{"compound": "cubic PtErP", "space_group": "F-43m, No. 216", "method": "rVV10+U", "density of states within about 0.2 eV of the Fermi level [states/eV per atom]": 0.039, "spin polarisation near the Fermi level [%]": -6.32, "shear modulus (Hill average) [GPa]": 18.92, "Young's modulus (Hill average) [GPa]": 53.57, "elastic constant C11 [GPa]": 135.8, "elastic constant C12 [GPa]": 91.88}
{"compound": "Ti3HfCu2", "space_group": "P4/mmm", "method": "optPBE-vdW", "density of states within about 0.2 eV of the Fermi level [states/eV per atom]": 1.125, "spin polarisation near the Fermi level [%]": 0.19, "largest spin moment on one atom [μB]": 0.668}